DFT results

Within PBEsol+DMFT, the (10-10) surface of NbCrSi (P-62m) (11.4 Å film) is found to have a theoretical E_gap of 0.00 eV.
The (010) surface of WPt2 (Immm) (7.9 Å film) was studied in HSE06, where its work function equals 5.07 eV.
Within PBEsol, Fr2Na3I5 (C2/m) is found to have a shortest interatomic distance of 3.091 Å.
Within HSE06, a substitutional Sb impurity at the Se site in ordered HgSe₀.₅Te₀.₅ (#115) (1 of 8 replaced) (remark: doubtful: it includes the strain energy of another functional's geometry) is found to have a substitution energy of 1.38 eV.
hexagonal Pd2Ge (P-62m) was studied in vdW-DF2, where its electronic density of states near the Fermi level (within about 0.4 eV) equals 0.302 states/eV per atom.
Within optB88-vdW, a neutral Al antisite on the Ti site in D019 TiAl₃ (48-site supercell) is found to have an electronic density of states near the Fermi level (within about 0.4 eV) of 0.538 states/eV per atom.
A substitutional Ir impurity at the Ag site (site 2 of 2) in Ag₂ZnSiO₄ (#7) (1 of 8 replaced) was studied in HSE06, where its average nearest-neighbor distance at the 4-coordinate dopant site equals 2.117 Å and its change in average atomic volume equals -0.983 %.
Within HSE12s, the Co₂AgCu(112̄0) surface (#160) (5.2 Å thick film) is found to have an electronic density of states near the Fermi level (within about 0.2 eV) of 0.251 states/eV per atom, a spin polarization near E_F of -3.72 % and a maximum local spin moment of 2.476 μB.
Within rev-vdW-DF2, Sb substituting for S (3-fold site) in Al2S3 (I41md) (1 in 24) is found to have a net spin magnetic moment per cell of 1 μB and a maximum local spin moment of 0.266 μB.
Ta₃NbN₅ (#8) was studied in PET-MAD-S 1.6 (machine-learned potential), where its compression modulus equals 265 GPa.
the AuCu₄(110) surface (#139) (5.8 Å thick film) was studied in LDA, where its theoretical E_gap equals 0.00 eV.
Within optB88-vdW, AsP (#166) is found to have an electronic density of states near the Fermi level (within about 0.4 eV) of 0.160 states/eV per atom.
Within HISS, the K₂TlPO₄(100) surface (#44) (14.2 Å thick film) is found to have a theoretical smallest valence-to-conduction band gap at the same k-point of 4.246 eV.
ZrMn₆AlIn₃Sn₂ (#187) was studied in PET-OMat-S (machine-learned potential), where its θ_D from the mean sound velocity equals 341.2 K.
A substitutional Sr impurity at the K site in Rb₂KAg₃Sb₂ (#166) (1 of 4 replaced) was studied in rSCAN (remark: doubtful: it includes the strain energy of another functional's geometry), where its substitution energy equals 0.59 eV.
the V₂Pt₃Pd(100) surface (#65) (7.7 Å thick film) was studied in BEEF-vdW, where its work function equals 5.13 eV.
Within r2SCAN, the ordered In₀.₂₅Ga₀.₇₅P₀.₇₅As₀.₂₅(112̄0) surface (#160) (9.9 Å thick film) is found to have an ionization energy of 5.35 eV.
Within MS0, As₃Se₂ (#166) is found to have an electronic density of states near the Fermi level (within about 0.4 eV) of 0.412 states/eV per atom.
the LaGa₄Al(110) surface (#63) (4.3 Å thick film) was studied in r²SCAN+SOC, where its electronic density of states near the Fermi level (within about 0.2 eV) equals 0.436 states/eV per atom.
Within r²SCAN+SOC, the BaCaZn(110) surface (#123) (10.9 Å thick film) is found to have an electronic density of states near the Fermi level (within about 0.2 eV) of 1.007 states/eV per atom.
Within r²SCAN+SOC, UReB₄ (#65) is found to have an electronic density of states near the Fermi level (within about 0.4 eV) of 0.612 states/eV per atom.
The (001) surface of scheelite-type CaMoO4 (I41/a) (5.7 Å film) was studied in LDA, where its ionization energy equals 7.60 eV.
Within SevenNet-0 (machine-learned potential), the (001) surface of SrPO3F (P21/c) (6.9 Å film) is found to have a specific surface energy of 0.26 J/m^2.
Within r2SCAN, ordered In₀.₅Ga₀.₅Se₀.₇₅S₀.₂₅ (#42) is found to have a volumetric mass density of 5.200 g/cm³, an average distance from each atom to its closest neighbor of 2.558 Å, a unit-cell edge length a of 6.268 Å, a cell length b of 11.37 Å, a c-axis lattice parameter of 11.43 Å and a mean interatomic distance between selenium and its 2 nearest neighbouring atoms of 2.434 Å.
LaRhPF (#129) was studied in r2SCAN, where its electronic density of states near the Fermi level (within about 0.4 eV) equals 0.463 states/eV per atom.
Within r²SCAN+rVV10, a substitutional O impurity at the F site (site 4 of 6) in InCrBF₆ (#1) (8.33% O doping) is found to have a theoretical HOMO-LUMO gap of 0.000 eV.
Within r²SCAN+SOC, a neutral vacant Si site (site 3 of 4) in Ge₅Si₄C (#8) (30-site supercell) is found to have an electronic density of states near the Fermi level (within about 0.4 eV) of 0.260 states/eV per atom.
ordered Rb₀.₅K₀.₅AgCl₃ (#2) was studied in r2SCAN, where its theoretical E_gap equals 0.00 eV.
the Ti₃Au₅(110) surface (#123) (7.2 Å thick film) was studied in PBEsol+DMFT, where its largest long-lived d-shell local moment in the paramagnetic state equals 0.784 μB, its largest instantaneous d-shell moment m_inst equals 1.801 μB and its quasiparticle mass renormalization equals 1.648.
Pt₉Zn₂In (#123) was studied in HSE06, where its electronic density of states near the Fermi level (within about 0.4 eV) equals 0.589 states/eV per atom.
S substituting for C (site 1 of 3) in 6H-SiC (P63mc) (1 in 24) was studied in r2SCAN (remark: doubtful: the cell, or its vacuum, may be too small for this result), where its average nearest-neighbor distance at the 4-coordinate dopant site equals 2.269 Å.
Within PBEsol, the Sc₂Mo₂C₃(001) surface (#12) (10.3 Å thick film) is found to have an electronic density of states near the Fermi level (within about 0.2 eV) of 0.600 states/eV per atom.